Br8 In1 Np1 Pb2 in P2/m, neptunium-237 Mössbauer spectra / r2SCAN meta-GGA / isomer shift at Np nuclei (NpAl2 standard) 30 mm/s
Cs2 Np2 Pu1 Te6 in C2/m, neptunium-237 Mössbauer spectra / r²SCAN+rVV10 / isomer shift at Np nuclei (NpAl2 standard) 18 mm/s
I3 Np1 in Cmcm, neptunium-237 Mössbauer spectra / r²SCAN+rVV10 / isomer shift at Np nuclei (NpAl2 standard) 31 mm/s
NpI5 in P-1, 237Np Mössbauer spectrum / r²SCAN+rVV10 / isomer shift at Np nuclei (NpAl2 standard) 2 mm/s
Mg1 Np1 O6 Sr2 in P2_1/c, neptunium-237 Mössbauer spectra / r2SCAN meta-GGA / isomer shift at Np nuclei (NpAl2 standard) -64 mm/s
N3 Np1 Pu1 in C2/m, neptunium-237 Mössbauer spectra / r2SCAN meta-GGA / isomer shift at Np nuclei (NpAl2 standard) -34 mm/s
CsNpSe2 in P63/mmc, 237Np Mössbauer spectrum / r²SCAN+rVV10 / isomer shift at Np nuclei (NpAl2 standard) 25 mm/s
K2 Np1 Pa1 Se4 in P2/m, neptunium-237 Mössbauer spectra / r²SCAN+rVV10 / isomer shift at Np nuclei (NpAl2 standard) 22 mm/s
Rb3Np(PO4)2 in P-3m1, 237Np Mössbauer spectrum / r2SCAN meta-GGA / isomer shift at Np nuclei (NpAl2 standard) 34 mm/s
Cd2 Np1 O6 Pd1 in C2/m, neptunium-237 Mössbauer spectra / r2SCAN meta-GGA / isomer shift at Np nuclei (NpAl2 standard) -57 mm/s
Cl8 Np2 Rb1 in P-1, neptunium-237 Mössbauer spectra / r2SCAN meta-GGA / isomer shift at Np nuclei (NpAl2 standard) 15 mm/s
TbNpPo4 in Imm2, 237Np Mössbauer spectrum / r²SCAN+rVV10 / isomer shift at Np nuclei (NpAl2 standard) 21 mm/s
Br6 In3 Np1 in P2_1/c, neptunium-237 Mössbauer spectra / r2SCAN meta-GGA / isomer shift at Np nuclei (NpAl2 standard) 29 mm/s
Ca2 La3 N6 Np1 in P-1, neptunium-237 Mössbauer spectra / r2SCAN meta-GGA / isomer shift at Np nuclei (NpAl2 standard) -28 mm/s
AgBiNpS4 in Imma, 237Np Mössbauer spectrum / r²SCAN+rVV10 / isomer shift at Np nuclei (NpAl2 standard) -4 mm/s
Ag1 Cs1 Np1 S3 in Cmcm, neptunium-237 Mössbauer spectra / r²SCAN+rVV10 / isomer shift at Np nuclei (NpAl2 standard) 1 mm/s
Ca2 Np1 Se6 Tl3 in C2/m, neptunium-237 Mössbauer spectra / r²SCAN+rVV10 / isomer shift at Np nuclei (NpAl2 standard) -13 mm/s
F10 Np1 Rb4 in I4/m, neptunium-237 Mössbauer spectra / r2SCAN meta-GGA / isomer shift at Np nuclei (NpAl2 standard) -51 mm/s
La1 Np1 O6 Y1 in P-31c, neptunium-237 Mössbauer spectra / r2SCAN meta-GGA / isomer shift at Np nuclei (NpAl2 standard) -61 mm/s
Mn1 Np1 S5 Sn2 in Cmc2_1, neptunium-237 Mössbauer spectra / r²SCAN+rVV10 / isomer shift at Np nuclei (NpAl2 standard) -3 mm/s
Ac2 Li1 Np1 S5 in Cmc2_1, neptunium-237 Mössbauer spectra / r2SCAN meta-GGA / isomer shift at Np nuclei (NpAl2 standard) 22 mm/s
Na3 Np2 S6 Y1 in C2/m, neptunium-237 Mössbauer spectra / r2SCAN meta-GGA / isomer shift at Np nuclei (NpAl2 standard) 22 mm/s
Na3Ca2NpS6 in C2/m, 237Np Mössbauer spectrum / r2SCAN meta-GGA / isomer shift at Np nuclei (NpAl2 standard) -20 mm/s
Ba1 Np2 Rb2 S7 in I4/mmm, neptunium-237 Mössbauer spectra / r²SCAN+rVV10 / isomer shift at Np nuclei (NpAl2 standard) -22 mm/s
Ni2 Np1 O8 Pd1 in Cmmm, neptunium-237 Mössbauer spectra / r2SCAN meta-GGA / isomer shift at Np nuclei (NpAl2 standard) -62 mm/s
PbIn2NpBr8 in P2/m, 237Np Mössbauer spectrum / r2SCAN meta-GGA / isomer shift at Np nuclei (NpAl2 standard) 1 mm/s
Rb2NpBr4F2 in C2/m, 237Np Mössbauer spectrum / r2SCAN meta-GGA / isomer shift at Np nuclei (NpAl2 standard) -5 mm/s
Li4MnNp3Se8 in R-3m, 237Np Mössbauer spectrum / r2SCAN meta-GGA / isomer shift at Np nuclei (NpAl2 standard) 13 mm/s
Li2SrNpCl8 in P2/m, 237Np Mössbauer spectrum / r2SCAN meta-GGA / isomer shift at Np nuclei (NpAl2 standard) -4 mm/s
Na4 Np1 O5 in I4/m, neptunium-237 Mössbauer spectra / r2SCAN meta-GGA / isomer shift at Np nuclei (NpAl2 standard) -58 mm/s
Cs3 La1 Np2 Te6 in C2/m, neptunium-237 Mössbauer spectra / r²SCAN+rVV10 / isomer shift at Np nuclei (NpAl2 standard) 25 mm/s
Ni1 Np1 Os1 U1 in F-43m, neptunium-237 Mössbauer spectra / r2SCAN meta-GGA / isomer shift at Np nuclei (NpAl2 standard) -17 mm/s